Computed values

1. AlTiNbO6 (space group P42nm): GGA-PBEsol formation energy -3.0 eV per atom
2. TiWNb3Ru5 (space group Pm, monoclinic): r²SCAN formation energy -0.3 eV per atom
3. YSc2N3 (space group C2/m, monoclinic): GGA-PBE formation energy -1.8 eV per atom
4. Y2GaP3 (space group P-6m2): WC (remark: doubtful: it includes the strain energy of another functional's geometry) formation energy -0.9 eV per atom
5. Mo4S3Se4Te (space group P3m1, trigonal): rev-vdW-DF2 formation energy -0.7 eV per atom
6. SiIn (space group Fm-3m, cubic): LDA formation energy 0.4 eV per atom
7. Pb3HfTi2O9 (space group P4mm, tetragonal): GGA-PBEsol (remark: doubtful: it includes the strain energy of another functional's geometry) formation energy -2.4 eV per atom
8. BaCd2Sb2 (space group P-3m1, trigonal): RPBE+D3 (remark: doubtful: it includes the strain energy of another functional's geometry) formation energy -0.5 eV per atom
9. CoAs (space group P63mc, hexagonal): WC (remark: doubtful: it includes the strain energy of another functional's geometry) formation energy 0.1 eV per atom; vs observed: CoAs (Pnma): formation enthalpy -0.21 eV/atom (298.15 K)
10. ZnO (space group F-43m, cubic): vdW-DF2 formation energy -1.7 eV per atom; vs observed: ZnO (zincite, P63mc): formation enthalpy -348.3 kJ/mol, or -1.805 eV/atom (298 K)
11. InGa4N4Sb (space group R3m, rhombohedral): MACE-MPA-0 (machine-learned potential) formation energy -0.2 eV per atom
12. Sc3Al2GaN6 (space group R3, rhombohedral): GGA-PBE formation energy -1.3 eV per atom